[HSE] Ta3WRu2(001) slab [Imma, No. 74], thickness t = 20.1 Å (remark: doubtful: it includes the strain energy of another functional's geometry): surface energy γ = 3.12 J m⁻²
[GGA-PBEsol] RuPt(110) slab [P4/mmm, No. 123], thickness t = 11.4 Å: surface energy γ = 2.79 J m⁻²
[PET-MAD-S 1.6 (machine-learned potential)] Pt2AuCu(11-20) slab [P63/mmc, No. 194], thickness t = 4.1 Å: surface energy γ = 1.84 J m⁻²
[optPBE-vdW] Fe2Co3Ni2(11-20) slab [R3m, No. 160], thickness t = 6.2 Å (remark: doubtful: it includes the strain energy of another functional's geometry): surface energy γ = 2.42 J m⁻²
[LDA] Y3Pd2Ga3Ge(10-10) slab [P-62m, No. 189], thickness t = 6.4 Å (remark: doubtful: it includes the strain energy of another functional's geometry): surface energy γ = 1.67 J m⁻²
[HSE] BaMo3Te3 [P63/m], (0001) surface, 11.4 Å film (remark: doubtful: it includes the strain energy of another functional's geometry): surface energy γ = 0.75 J m⁻²
[r2SCAN+rVV10] BaIrNiAs2(100) slab [I-4m2, No. 119], thickness t = 10.0 Å: surface energy γ = 0.96 J m⁻²
[GGA-PBEsol] La3Ag2Zn [P4/mmm], (101) surface, 10.6 Å film: surface energy γ = 1.12 J m⁻²